Simulation summary

Task: estimate the HSE06 result for ClCsO3S (P21/c, no. 14).
Answer: calculated bandgap 6.23 eV

Task: estimate the HSE06 result for HgCd2O2Cl2 (C2/m).
Answer: calculated bandgap 2.82 eV

Q: What does r2SCAN give for Fr2AmF8 (I4/mmm)?
A: The calculated bandgap is 1.28 eV.

Task: estimate the r2SCAN result for Cr2HgO8Zn (P-3m1, no. 164).
Answer: calculated bandgap 2.06 eV